Computed values

## ordered PbSe0.5Te0.5 (#6), -1.5% biaxial strain in the (010) plane
DFT-r2SCAN results
hole effective mass (harmonic mean over directions): 0.122 m0
mean in-plane stress (negative in compression): -1.226 GPa

## orthorhombic BaH2
GLLB-SC results
hole effective mass (harmonic mean over directions): 1.125 m0

## scandium indium sulfide (ScInS3) (#8)
DFT-PBE results
remark: doubtful
hole effective mass (harmonic mean over directions): 0.635 m0

## ScGa2BN4 (Pm)
DFT (LDA) results
hole effective mass (harmonic mean over directions): 0.465 m0